Computed values

Task: estimate the PBE0-D3(BJ) result for the gas-phase reaction GaMe2(NHMe) → GaHMe2 + HN=CH2.
Answer: absolute value of the TS imaginary frequency 491 cm^-1, C-H distance of the breaking bond at the TS 1.780 angstrom, Ga-N distance of the breaking bond at the TS 2.117 angstrom and Ga-H distance of the forming bond at the TS 1.685 angstrom

Task: estimate the r2SCAN meta-GGA result for Si_Mo-V_Mo pair in trimolybdenum silicide in Pm-3n (remark: this method missed its lab check on diffusion in compounds).
Answer: E_f,eff (300 °C, stoichiometric composition) 3.78 eV

Q: What does HSE06-D3(BJ)//r2SCAN+rVV10 give for the reaction [C5H9O2]* + Mo(CO)6 → [C5H9O2]Mo(CO)5* + CO at a full inhibitor layer of pivalic acid (bound by tBuCOOH + OH* → C5H9O2* + H2O; 3.6 per nm²), less one molecule per cell, on amorphous Al2O3 with 7.2 OH per nm² (1.11 nm² cell) (remark: not checked against measurements; one patch of a glass that a learned potential made; the slab has a lower form)?
A: The TS energy relative to separated reactants is 1.16 eV, the barrier height measured from the adsorbed state is 1.74 eV, the ΔE_rxn (separated reactants → adsorbed products) is 0.67 eV and the reaction energy between isolated reactants and isolated products is 1.00 eV.

Q: What does ωB97M-V//ωB97X-D3(BJ) give for the gas-phase dissociative electron attachment e⁻ + HfMe(NMe2)2 → Hf(NMe2)2⁻ + CH3 (remark: not checked against measurements)?
A: The thermodynamic threshold energy at 0 K is 3.01 eV.